We ran rev-vdW-DF2 on the surface step SiH2OC(CF3)(CHC(CF3)(O))* → SiHOC(CF3)(CHC(CF3)(O))* + H* on the Ru(0001) surface (remark: this method missed its lab check) and found that its activation barrier relative to the adsorbed reactant is 0.05 eV.

When the bond scission of adsorbed SiF2 that gives SiF* and F* on molybdenum (110) is calculated with optB88-vdW//rev-vdW-DF2 (remark: the same calculation in rev-vdW-DF2 missed its lab check), the activation barrier relative to the adsorbed reactant is 0.32 eV and the transition-state energy referenced to the vapor-phase reactant is -2.04 eV.

When the surface reaction CHC(C)O_ads → CCO_ads + CH_ads over Rh(211) is calculated with rev-vdW-DF2 (remark: this method missed its lab check), the activation barrier relative to the adsorbed reactant is 0.91 eV.